DFT results

- amorphous In-Ga-O with In:Ga = 2:1, In atom (bonded to 4 O; to 6 O without the defect; 2.39 Å from the defect) at interstitial H (charge -1; as a hydroxyl; nearest metals Ga at 2.3 Å, In at 2.4 Å, In at 2.5 Å, In at 2.7 Å and In at 2.8 Å): LAK on r²SCAN geometries (remark: such values missed their lab check, which had only other elements; a learned potential made the glass; it may ionize in a larger cell; metals trap two of the electrons, and in HSE06 such forms are almost never as stable as charge +1) nuclear quadrupole interaction constant C_Q(¹¹⁵In) -184 MHz